Q: What does PBEsol give for LiIrAl2 (Fm-3m)?
A: The minimum eigenvalue of the electron-phonon resistivity tensor ρe-ph at room temperature is 9.62 μΩ-cm, the electrical resistivity anisotropy ratio (max/min) is 1.00, the electron-phonon resistivity at 77 K in the Ziman approximation is 1.42 μΩ-cm, the temperature coefficient of the phonon-limited resistivity at room temperature is 0.38 % per K, the τ_Drude(300 K) is 10.1 fs and the Drude plasma frequency ωp from PBEsol is 7.09 eV.

Q: What does r²SCAN give for Na4MgGe (P4/nmm)?
A: The minimum eigenvalue of the electron-phonon resistivity tensor ρe-ph at room temperature is 13.17 μΩ-cm, the electrical resistivity anisotropy ratio (max/min) is 9.23, the Ziman resistivity ρe-ph at T = 77 K (r²SCAN) is 3.60 μΩ-cm, the r2SCAN phonon-limited TCR at room temperature is 0.351 % per K, the Drude relaxation time at room temperature (r2SCAN) is 18.4 fs and the r2SCAN plasma frequency is 3.77 eV.

Q: What does PBEsol give for NaSrHg₂Pb₂ (P6̄m2, No. 187)?
A: The minimum eigenvalue of the electron-phonon resistivity tensor ρe-ph at room temperature is 29.87 μΩ-cm, the electrical resistivity anisotropy ratio (max/min) is 1.72, the electron-phonon resistivity at 77 K in the Ziman approximation is 9.74 μΩ-cm, the temperature coefficient of the phonon-limited resistivity at room temperature is 0.34 % per K, the τ_Drude(300 K) is 6.9 fs and the Drude plasma frequency ωp from PBEsol is 4.14 eV.

Q: What does PBEsol give for CsPd₂As₂ (C2/m, No. 12)?
A: The minimum eigenvalue of the electron-phonon resistivity tensor ρe-ph at room temperature is 26.45 μΩ-cm, the electrical resistivity anisotropy ratio (max/min) is 19.15, the electron-phonon resistivity at 77 K in the Ziman approximation is 8.79 μΩ-cm, the temperature coefficient of the phonon-limited resistivity at room temperature is 0.35 % per K, the τ_Drude(300 K) is 10.3 fs and the Drude plasma frequency ωp from PBEsol is 3.22 eV.